{"formula": "Fe2DySi2", "sg": "No. 139", "xc": "r²SCAN", "average QTAIM atomic volume of Dy [Å^3]": 15.5, "average QTAIM atomic volume of Fe [Å^3]": 13.2, "average QTAIM atomic volume of Si [Å^3]": 17.8}
{"formula": "InAu6Cu2", "sg": "No. 12", "xc": "r²SCAN", "average QTAIM atomic volume of Cu [Å^3]": 11.9, "average QTAIM atomic volume of Au [Å^3]": 18.5, "average QTAIM atomic volume of In [Å^3]": 15.5}
{"formula": "Ag2SrTe2", "sg": "No. 62", "xc": "r2SCAN+rVV10", "average QTAIM atomic volume of Ag [Å^3]": 21.6, "average QTAIM atomic volume of Sr [Å^3]": 21.3, "average QTAIM atomic volume of Te [Å^3]": 38.5}
{"formula": "Zn4PdIr2", "sg": "No. 139", "xc": "r²SCAN", "average QTAIM atomic volume of Ir [Å^3]": 20.0, "average QTAIM atomic volume of Pd [Å^3]": 16.9, "average QTAIM atomic volume of Zn [Å^3]": 12.0}
{"formula": "Mn5S6", "sg": "P-31c", "xc": "r²SCAN", "average QTAIM atomic volume of Mn [Å^3]": 10.6, "average QTAIM atomic volume of S [Å^3]": 23.6}
{"formula": "Rh6WV", "sg": "No. 123", "xc": "r²SCAN", "average QTAIM atomic volume of V [Å^3]": 9.3, "average QTAIM atomic volume of W [Å^3]": 13.0, "average QTAIM atomic volume of Rh [Å^3]": 14.7}
{"formula": "C10H15NO2S", "sg": "No. 4", "xc": "r2SCAN+rVV10", "average QTAIM atomic volume of C [Å^3]": 10.0, "average QTAIM atomic volume of H [Å^3]": 5.9, "average QTAIM atomic volume of O [Å^3]": 17.3, "average QTAIM atomic volume of N [Å^3]": 17.9, "average QTAIM atomic volume of S [Å^3]": 7.3}
{"formula": "Fe2ZnAc3O9", "sg": "No. 164", "xc": "r2SCAN+U", "average QTAIM atomic volume of Zn [Å^3]": 7.6, "average QTAIM atomic volume of Fe [Å^3]": 6.8, "average QTAIM atomic volume of Ac [Å^3]": 20.0, "average QTAIM atomic volume of O [Å^3]": 11.8}
{"formula": "ZnZr2La", "sg": "No. 99", "xc": "r²SCAN", "average QTAIM atomic volume of La [Å^3]": 26.9, "average QTAIM atomic volume of Zr [Å^3]": 23.3, "average QTAIM atomic volume of Zn [Å^3]": 22.8}
{"formula": "C11H13N5", "sg": "No. 2", "xc": "r2SCAN+rVV10", "average QTAIM atomic volume of C [Å^3]": 9.6, "average QTAIM atomic volume of H [Å^3]": 6.0, "average QTAIM atomic volume of N [Å^3]": 16.3}
{"formula": "Ca2MgIr3Ga4", "sg": "P-4m2", "xc": "r²SCAN", "average QTAIM atomic volume of Ca [Å^3]": 13.4, "average QTAIM atomic volume of Mg [Å^3]": 6.2, "average QTAIM atomic volume of Ir [Å^3]": 28.1, "average QTAIM atomic volume of Ga [Å^3]": 17.3}
{"formula": "La5Ni6", "sg": "Cmmm", "xc": "r²SCAN", "average QTAIM atomic volume of La [Å^3]": 23.8, "average QTAIM atomic volume of Ni [Å^3]": 20.0}
{"formula": "In2Pd4Hf3", "sg": "No. 164", "xc": "r²SCAN", "average QTAIM atomic volume of Hf [Å^3]": 14.8, "average QTAIM atomic volume of Pd [Å^3]": 20.2, "average QTAIM atomic volume of In [Å^3]": 18.6}
{"formula": "Ga4Cu3Se8", "sg": "No. 81", "xc": "r²SCAN", "average QTAIM atomic volume of Cu [Å^3]": 15.0, "average QTAIM atomic volume of Ga [Å^3]": 14.7, "average QTAIM atomic volume of Se [Å^3]": 29.4}
{"formula": "Ru3V3Si2", "sg": "No. 160", "xc": "r²SCAN", "average QTAIM atomic volume of V [Å^3]": 9.6, "average QTAIM atomic volume of Ru [Å^3]": 16.3, "average QTAIM atomic volume of Si [Å^3]": 12.4}
{"formula": "antiperovskite PbNd3N", "sg": "No. 221", "xc": "r2SCAN+rVV10", "average QTAIM atomic volume of Nd [Å^3]": 22.4, "average QTAIM atomic volume of Pb [Å^3]": 43.0, "average QTAIM atomic volume of N [Å^3]": 14.8}
{"formula": "Ni2Fe", "sg": "No. 141", "xc": "r²SCAN", "average QTAIM atomic volume of Fe [Å^3]": 10.4, "average QTAIM atomic volume of Ni [Å^3]": 11.3}
{"formula": "SnAl2Ag9", "sg": "No. 123", "xc": "r²SCAN", "average QTAIM atomic volume of Ag [Å^3]": 18.2, "average QTAIM atomic volume of Al [Å^3]": 12.2, "average QTAIM atomic volume of Sn [Å^3]": 20.4}
{"formula": "MoGdBa2O6", "sg": "No. 12", "xc": "r2SCAN+U", "average QTAIM atomic volume of Ba [Å^3]": 22.9, "average QTAIM atomic volume of Gd [Å^3]": 13.8, "average QTAIM atomic volume of Mo [Å^3]": 9.2, "average QTAIM atomic volume of O [Å^3]": 13.8}
{"formula": "Rb2NaWF6", "sg": "Fm-3m", "xc": "r2SCAN+U", "average QTAIM atomic volume of Rb [Å^3]": 24.4, "average QTAIM atomic volume of Na [Å^3]": 7.6, "average QTAIM atomic volume of W [Å^3]": 13.3, "average QTAIM atomic volume of F [Å^3]": 15.2}
{"formula": "Fe4Ti3Ge2Si2", "sg": "No. 71", "xc": "r²SCAN", "average QTAIM atomic volume of Ti [Å^3]": 10.5, "average QTAIM atomic volume of Fe [Å^3]": 12.7, "average QTAIM atomic volume of Ge [Å^3]": 19.9, "average QTAIM atomic volume of Si [Å^3]": 14.7}
{"formula": "Ta2YSi2", "sg": "No. 139", "xc": "r²SCAN", "average QTAIM atomic volume of Y [Å^3]": 15.2, "average QTAIM atomic volume of Ta [Å^3]": 17.6, "average QTAIM atomic volume of Si [Å^3]": 21.5}
{"formula": "AlNi9Hf2", "sg": "No. 123", "xc": "r²SCAN", "average QTAIM atomic volume of Hf [Å^3]": 11.8, "average QTAIM atomic volume of Ni [Å^3]": 12.8, "average QTAIM atomic volume of Al [Å^3]": 5.3}
{"formula": "ThH2S", "sg": "No. 59", "xc": "r²SCAN", "average QTAIM atomic volume of Th [Å^3]": 19.3, "average QTAIM atomic volume of H [Å^3]": 6.9, "average QTAIM atomic volume of S [Å^3]": 24.3}